Computed values

When MnAsO4 (manganese(III) arsenate) (No. 14) is calculated with r2SCAN+U, the largest atomic magnetic moment is 3.33 μ_B, the saturation magnetic polarisation J_s is 0.00 T and the energetic preference for ferromagnetism over the lowest-lying alternative ordering is -2.4 meV per magnetic atom.

We ran DFT (r2SCAN) on Na2CrAs2 (I-42d) and found that its cell volume per atom is 23.1 A^3/atom.